{"formula": "NO/SiO₂ (single molecule on a pristine free-standing hexagonal bilayer)", "case": "TS geometry for crossing the membrane", "xc": "r²SCAN+rVV10", "aperture widening (mean in-plane retreat of the nearest O atoms from the guest) [Å]": 0.05, "aperture widening (mean in-plane retreat of the nearest Si atoms from the guest) [Å]": 0.02}